DFT results

Formula	Symmetry	System	Theory	Remark	Surface energy [J/m2]
RhCu5	Cmmm	(100) surface, 7.3 Å film	PBEsol	-	2.0
La5Ag4Cu	P4/mmm	(110) face, 10.4 Å slab	HISS	doubtful: it includes the strain energy of another functional's geometry	0.8
Sr2Pd4As3	I-4m2	(100) surface, 4.3 Å film	LDA	doubtful: it includes the strain energy of another functional's geometry	1.3
RbLaS2	R-3m	(11-20) face, 6.4 Å slab	HSE06	-	0.7
C14 Laves phase BaMg2	-	(10-10) face, 5.7 Å slab	PBEsol	-	0.5
Sc2Se	Pnma	(100) face, 7.2 Å slab	r2SCAN	-	0.9
Zr6C5O	C2/m	(010) face, 14.8 Å slab	MACE-MPA-0 (machine-learned potential)	-	3.4
Ca2SnS4	Pbam	(100) face, 17.6 Å slab	PBEsol	-	0.9
Ir3Cu2	R-3m	(10-11) face, 6.9 Å slab	CHGNet 0.3.0 (machine-learned potential)	-	1.7
ordered GaP0.5Sb0.5	P3m1	(11-20) face, 8.1 Å slab	LDA	doubtful: it includes the strain energy of another functional's geometry	0.5
PdNi5	P-3m1	(10-10) face, 6.6 Å slab	MEAM (force field)	-	1.8
TiIrPdCu	F-43m	(110) face, 10.7 Å slab	HSE06	doubtful: it includes the strain energy of another functional's geometry	2.1